DFT results

Formula & Space group & Method & Result \\
\hline
lutetium tantalum oxide (LuTa$_3$O$_9$) & No. 62 & r²SCAN & VB1–VB2 splitting 0.05 eV \\
RaSi$_6$ON$_8$ & No. 44 & r²SCAN & effective mass of holes in the b direction 1.3 mₑ; hole effective mass along the a axis 3.4 mₑ; m$_h$* along c 6.8 mₑ \\
Rb2GeOSeS & C2/m & r2SCAN+rVV10 & electron mass 11° off the a-axis 0.32 mₑ; electron effective mass m$_e$* at 11° from the (001) normal 0.40 mₑ; m$_e$*[010] 0.62 mₑ \\
ordered CrSe$_{1.5}$S$_{0.5}$ & No. 156 & r²SCAN & Weiss temperature θ$_W$ -950 K \\
C$_{12}$H$_{12}$Ho$_2$N$_2$O$_{16}$ & No. 2 & r2SCAN+rVV10 & electron DOS mass m$_{de}$ 13 mₑ; effective conduction band density of states (300 K) 1.2e+21 cm^-3; splitting between the lowest and second-lowest conduction bands 0.22 eV; hole eff. mass 7.3 mₑ; hole density-of-states effective mass 7.4 mₑ; effective valence band density of states (300 K) 5.1e+20 cm^-3 \\
sodium silver zinc fluoride (NaAgZn$_2$F$_6$) & No. 15 & r²SCAN & principal EFG component V$_{zz}$ at the Zn site -4.97 ×10²¹ V/m²; η of the EFG at Zn 0.97; Zn NQCC (absolute value) 14.7 MHz; highest zero-field quadrupole resonance frequency of the Zn nuclei 3.90 MHz \\
ScZr$_2$Al intermetallic & No. 63 & r²SCAN & density of states at the Fermi level 1.04 per eV per atom \\
Nb6AuIn & Pm-3 & r²SCAN & mean atomic volume 18.2 Å^3/atom \\
akimotoite (MgSiO$_3$) & - & r²SCAN & mean Bader charge on magnesium atoms 1.76 e; mean Bader charge on silicon atoms 3.32 e; mean Bader charge on oxygen atoms -1.69 e \\
niobium tungsten boride (NbWB$_3$) & No. 63 & r²SCAN & mean imaginary part of the interband dielectric function from 800 to 2500 nm 62 \\
RbNa2ScBr6 & R3 & r2SCAN+rVV10 & ΔH$_f$ -1.88 eV per atom \\
rubidium scandium plutonium telluride (Rb$_2$ScPuTe$_4$) & No. 10 & r2SCAN+rVV10 & m$_e$*[010] 4.8 mₑ; electron effective mass along a 10 mₑ \\
thallium strontium oxide (Tl$_2$SrO$_4$) & No. 62 & r²SCAN & number of 6s electrons per thallium atom in filled states 0.8; DOS-weighted average of E − E$_{VBM}$ over occupied Tl 6s states -5.15 eV; number of 6p electrons per thallium atom in filled states 0.7; DOS-weighted average of E − E$_{VBM}$ over occupied Tl 6p states -2.69 eV; number of 2p electrons per oxygen atom in filled states 5.0; DOS-weighted average of E − E$_{VBM}$ over occupied O 2p states -1.84 eV \\
yttrium rhodium silicide (YRh$_2$Si) & No. 63 & r²SCAN & interband part of Im ε(ω) at a photon energy of 3 eV 12; interband part of Im ε(ω) at a photon energy of 5 eV 7.6 \\
SrMgAu$_2$Ga intermetallic & No. 119 & r²SCAN & wavelength of the reflectance dip 420 nm; R$_{min}$ at the reflectivity dip 48 % \\
LaCoSeO6 & P312 & r2SCAN+U & electron DOS mass m$_{de}$ 2.6 mₑ; effective conduction band density of states (300 K) 1e+20 cm^-3; splitting between the lowest and second-lowest conduction bands 0.37 eV; hole eff. mass 4.0 mₑ; hole density-of-states effective mass 5.5 mₑ; effective valence band density of states (300 K) 3.3e+20 cm^-3 \\
Zr$_4$BiAsP$_2$ & No. 187 & r²SCAN & ħω_p 2.38 eV; rms Fermi velocity ⟨v_F²⟩^(1/2) 4.31 ×10⁵ m/s; λ × ρ$_0$ 40.8 ×10⁻¹⁶ Ω m²; lowest plasma frequency ω$_p$ 1.78 eV; ω$_p$,max 2.63 eV; figure of merit ρλ along the optimal transport axis 34.0 ×10⁻¹⁶ Ω m² \\
CoNi$_5$Rh$_2$ intermetallic & No. 55 & r²SCAN & net magnetization 1.01 Bohr magnetons per atom \\
ordered VSe$_{1.5}$S$_{0.5}$ & No. 187 & r2SCAN+rVV10 & ħω_p 0.49 eV; rms Fermi velocity ⟨v_F²⟩^(1/2) 1.59 ×10⁵ m/s; λ × ρ$_0$ 354 ×10⁻¹⁶ Ω m²; lowest plasma frequency ω$_p$ 0.28 eV; ω$_p$,max 0.57 eV; figure of merit ρλ along the optimal transport axis 269 ×10⁻¹⁶ Ω m² \\
cesium iridium arsenide (CsIr$_2$As$_2$) & No. 139 & r²SCAN & real part of the dielectric function at 633 nm 9.6; optical dielectric constant (imaginary part, 633 nm) 7.0 \\
barium rhodium tin germanide (BaRhSnGe) & No. 129 & r²SCAN & unscreened plasma energy of the conduction electrons 4.89 eV; lowest of the three principal unscreened plasma energies 1.52 eV; lowest plasmon energy 10.94 eV; −ε$_1$/ε$_2$ at 633 nm 0.50; fraction of incident sunlight absorbed by an opaque specimen 44 %; visible transmittance T$_{vis}$ at a film thickness of 10 nm 38 % \\
BaCdSbCl & P4/nmm & HSE & computed band-gap energy 0.39 eV \\
niobium phosphide (Nb$_3$P) & No. 86 & r²SCAN & stiffness matrix element C$_{16}$ -8.5 GPa \\
Sr$_2$SiSe$_4$ & No. 40 & r2SCAN+rVV10 & mean atomic volume 28.2 Å^3/atom \\
potassium thallium tungsten bromide (K$_2$TlWBr$_8$) & No. 2 & r2SCAN+U+rVV10 & local magnetic moment on Tl -0.19 Bohr magnetons; local magnetic moment on W 1.34 Bohr magnetons \\
VNiAl intermetallic & No. 63 & r²SCAN & bulk modulus B 156 GPa \\
CaCuSbTe$_3$ & No. 11 & r2SCAN+rVV10 & stiffness matrix element C$_{46}$ 2.1 GPa \\
SrCaIr2N2 & P-4m2 & r²SCAN & bulk modulus B 123 GPa \\
silver gallium chloride (AgGaCl$_5$) & No. 15 & r2SCAN+rVV10 & ΔH$_f$ -1.03 eV per atom \\
BPSe4 & I-4 & r²SCAN & stiffness matrix element C$_{11}$ 62.7 GPa; stiffness matrix element C$_{12}$ -0.1 GPa; stiffness matrix element C$_{13}$ 29.0 GPa; stiffness matrix element C$_{33}$ 56.3 GPa; stiffness matrix element C$_{44}$ 36.3 GPa; stiffness matrix element C$_{66}$ 16.7 GPa \\
strontium aluminum chloride (SrAl$_2$Cl$_8$) & No. 142 & r2SCAN+rVV10 & VB1–VB2 splitting 0.00 eV \\
NaSr2AcF8 & Pmmm & r2SCAN with spin–orbit coupling & spin splitting ΔE$_{VB}$ 0.00 meV; VB spin-splitting coefficient α 0.00 eV Å; energy separation of the spin-split conduction bands 0.00 meV; coefficient α of the linear-in-k spin splitting in the conduction band 0.00 eV Å \\